Calculated properties

LAK on r²SCAN geometries run on amorphous InGaZnO4 (cooled at 3 K/ps), H atom (neighbours Zn at 1.83 Å (which has 4 O); nearest O at 2.16 and 2.39 Å) with the most spin in its sphere at interstitial H (charge 0; as H on metal; nearest metals Zn at 1.8 Å, Ga at 2.2 Å, Zn at 2.4 Å, Zn at 2.6 Å and Ga at 2.7 Å) (remark: a learned potential made the glass; this form is never the stable one in HSE06) finished: atomic s spin population ρ_s in the PAW sphere = 0.256 electrons